Calculated properties

| compound | case | theory | remark | mean energy of the second-lowest majority-spin Ti d level in the conduction band relative to the VBM [eV] | lowest energy of the second-lowest majority-spin Ti d-like level lying in the conduction band, measured from the valence-band maximum [eV] | E<sub>top</sub> of the second-lowest majority-spin Ti d conduction-band level − E<sub>VBM</sub> [eV] | occupation of the second-lowest resonant Ti d level in the conduction band, spin-majority channel [%] | share on Ti of the second-lowest majority-spin Ti d level in the conduction band [%] |
|---|---|---|---|---|---|---|---|---|
| Ti-doped InGaZnO<sub>4</sub> (R3m, 25% of Zn sites substituted, 3.1×10²¹ cm⁻³) | Ga and Zn on separate crystal planes, periodically arranged neutral dopants, cell fixed to the undoped r2SCAN one, site point group m, spin-orbit interaction omitted | LAK on r2SCAN geometries | not checked against measurements; another form is close in energy, and other methods may prefer it; the valence band edge is ill-defined | 4.21 | 3.94 | 4.29 | 0.0 | 74 |